Computed values

PBEsol run on trirutile-type NiTa2O6, Ru_Ni defect, 1 in 4 finished: total spin moment per cell = 6 Bohr magnetons, maximum site-projected spin moment = 1.528 Bohr magnetons
HSE12 run on Cd2GeSe4 in I-4, tetragonal, As_Se defect, 1 in 20 finished: calculated max. energy gap near EF = 1.677 eV, calculated HOMO-LUMO gap = 1.677 eV, total spin moment per cell = 1 Bohr magnetons, maximum site-projected spin moment = 0.423 Bohr magnetons
r2SCAN run on Rh3Al4 in R-3m, rhombohedral finished: cell parameter a = 4.187 Å, lattice constant c = 20.21 Å, density = 6.766 g/cm^3, mean NN distance = 2.515 Å, minimum distance between any two atoms = 2.498 Å
HSE06+D3 run on Hf3TiSe8 in R-3m, sheet, 2 layers finished: calculated E_gap = 0.80 eV
HISS+SOC run on CsGaBiH in P3m1, trigonal (remark: doubtful: the gap is so narrow that the bands may be crossed or inverted) finished: calculated E_gap = 0.08 eV
rev-vdW-DF2 run on Hf2NbTe2 in I4/mmm finished: DOS within ~0.2 eV of EF = 0.478 states/eV per atom
r2SCAN run on PdNiGe2 in P21/m finished: DOS within ~0.4 eV of EF = 0.317 states/eV per atom
BEEF-vdW run on Pb5SnTe6 in P-3m1, trigonal, Bi_Pb defect (site 1 of 3), 1 in 15 (remark: doubtful: it includes the strain energy of another functional's geometry) finished: substitution energy = 1.00 eV
HSE06 run on Y2OBr2, neutral O vacancy in a sheet, 20-atom cell finished: calculated HOMO-LUMO gap = 0.129 eV
HSE06+D3(BJ) run on Ta2Se in P4/nmm, tetragonal finished: DOS within ~0.4 eV of EF = 0.390 states/eV per atom
PBEsol run on Zr4AuAg in P4/mmm, tetragonal finished: mean atomic volume = 20.5 Å³/atom
PET-MAD-S 1.6 (machine-learned potential) run on MgNiP in P4/nmm, tetragonal, Ca_Mg defect, 1 in 16 finished: substitution energy = -0.65 eV
M06-SX run on hexagonal GdInO3 finished: calculated max. energy gap near EF = 3.652 eV, calculated HOMO-LUMO gap = 3.652 eV, maximum site-projected spin moment = 6.889 Bohr magnetons
PBEsol run on ScNbB3 in Cmcm, (001) surface, 6.2 Å film finished: calculated E_gap = 0.00 eV
HSE06 run on Sc2SbBi in R-3m, neutral Bi-on-Sb antisite, 28-atom cell finished: DOS within ~0.4 eV of EF = 0.132 states/eV per atom
r²SCAN+SOC run on D019 Ti3Sn in P63/mmc, Nb substituting for Sn, 1 in 6 finished: substitution energy = 1.87 eV